Simulation summary

When Sn2Si7C in R3m is calculated with GGA-PBEsol, the formation energy is 0.23 eV per atom.